Computed values

At the rev-vdW-DF2 level, a single Ga-for-Al substitution in the surface plane of RhAl(110) with mixed Al/Rh termination shows a Ga z-coordinate relative to the top atoms of the clean slab (positive towards vacuum) of 0.14 Å, a shift of Ga from its lattice site of 0.14 Å, a nearest-neighbor Ga–Rh distance of 2.60 Å, a nearest-neighbor Ga–Al distance of 2.99 Å, a Bader charge on Ga of 0.37 e and a maximal displacement magnitude among host atoms of 0.02 Å.
According to rev-vdW-DF2, Ga substituting for one Ta atom at a depth of 2.2 Å in Ta(110) has a Ga z-coordinate relative to the top atoms of the clean slab (positive towards vacuum) of -2.36 Å, a shift of Ga from its lattice site of 0.12 Å, a nearest-neighbor Ga–Ta distance of 2.81 Å, a Bader charge on Ga of -0.56 e and a maximal displacement magnitude among host atoms of 0.06 Å.
At the rev-vdW-DF2 level, one Ga atom filling a single Si vacancy 2.5 Å beneath the Ni/Si-terminated (111) facet of NiSi (lattice parameters b < a < c) shows a Ga z-coordinate relative to the top atoms of the clean slab (positive towards vacuum) of -2.41 Å, a shift of Ga from its lattice site of 0.08 Å, a nearest-neighbor Ga–Ni distance of 2.34 Å, a nearest-neighbor Ga–Si distance of 2.69 Å, a Bader charge on Ga of 0.41 e and a maximal displacement magnitude among host atoms of 0.18 Å.
According to rev-vdW-DF2, a single Ga_Si defect 0.4 Å beneath the Si-terminated NbSi2(10-12) surface has a Ga z-coordinate relative to the top atoms of the clean slab (positive towards vacuum) of -0.21 Å, a shift of Ga from its lattice site of 0.19 Å, a nearest-neighbor Ga–Si distance of 2.59 Å, a nearest-neighbor Ga–Nb distance of 2.80 Å, a Bader charge on Ga of -0.11 e and a maximal displacement magnitude among host atoms of 0.06 Å.
At the rev-vdW-DF2 level, one Ga atom in Pt(111) (substitutional site, top surface layer) shows a Ga z-coordinate relative to the top atoms of the clean slab (positive towards vacuum) of 0.00 Å, a shift of Ga from its lattice site of 0.01 Å, a nearest-neighbor Ga–Pt distance of 2.78 Å, a Bader charge on Ga of 0.76 e and a maximal displacement magnitude among host atoms of 0.04 Å.
According to rev-vdW-DF2, Ga in place of one Al atom 2.1 Å below the Al/Ru-terminated RuAl(110) surface has a Ga z-coordinate relative to the top atoms of the clean slab (positive towards vacuum) of -2.11 Å, a shift of Ga from its lattice site of 0.01 Å, a nearest-neighbor Ga–Ru distance of 2.57 Å, a nearest-neighbor Ga–Al distance of 3.00 Å, a Bader charge on Ga of 0.43 e and a maximal displacement magnitude among host atoms of 0.02 Å.
According to rev-vdW-DF2, a single Ga_Si defect 1.4 Å beneath the Si-terminated NiSi2(111) surface has a Ga z-coordinate relative to the top atoms of the clean slab (positive towards vacuum) of -1.45 Å, a shift of Ga from its lattice site of 0.01 Å, a nearest-neighbor Ga–Ni distance of 2.39 Å, a nearest-neighbor Ga–Si distance of 2.66 Å, a Bader charge on Ga of 0.39 e and a maximal displacement magnitude among host atoms of 0.08 Å.
At the rev-vdW-DF2 level, Ga_Mo in Mo3Si(110) (Si-terminated, site depth 0.6 Å) shows a Ga z-coordinate relative to the top atoms of the clean slab (positive towards vacuum) of -0.46 Å, a shift of Ga from its lattice site of 0.22 Å, a nearest-neighbor Ga–Si distance of 2.61 Å, a nearest-neighbor Ga–Mo distance of 2.69 Å, a Bader charge on Ga of 0.20 e and a maximal displacement magnitude among host atoms of 0.10 Å.